Computed values

compound  space group  case  functional  remark  result
beta-gallium(III) oxide  #12  aluminum at the gallium position neighboring a native oxygen interstitial (Al$_\text{Ga}$–O$_\text{i}$), charge state -2, at the Ga site coordinated by 6 O at 1.94–2.08 Å  r²SCAN  -  Bader charge on a single Ga atom at 2.9 Å from the defect centre 1.93 e; Bader charge on a single O atom at 3.0 Å from the defect centre -1.39 e; Bader charge on a single O atom at 3.1 Å from the defect centre -1.38 e; Bader charge on a single O atom at 3.2 Å from the defect centre -1.31 e; Bader charge on a single O atom at 3.4 Å from the defect centre -1.30 e; Bader charge on a single Ga atom at 3.6 Å from the defect centre 1.94 e
GaN(0001) surface with three Cl atoms per four surface Ga atoms  -  surface Ga atom (bonded to 3 N and Cl; 2.1 Å below the surface's top heavy atom; one of 12 alike)  r2SCAN on r2SCAN+rVV10 geometries  the slab has an unscreened polarization field  ground-state q$_{Bader}$(Ga) 1.63 e; q$_{Bader}$(Ga) with the core hole (hole charge included) 1.92 e; range of initial-state Ga 2p3/2 core-level shifts among like atoms (max − min) 0.59 eV
pristine surface of amorphous InGaZnO$_4$  -  surface Ga atom (bonded to 3 O, and to Cl of the adsorbate; 1.9 Å below the adsorbate-free surface's top heavy atom) beside reacted BCl3 (split into BCl2 (on O and Zn) and Cl (on Ga)), surface coverage 0.86 nm⁻²  r2SCAN on r2SCAN+rVV10 geometries  one small patch, and a learned potential made the glass; other products may be lower  ground-state q$_{Bader}$(Ga) 1.79 e; q$_{Bader}$(Ga) with the core hole (hole charge included) 2.16 e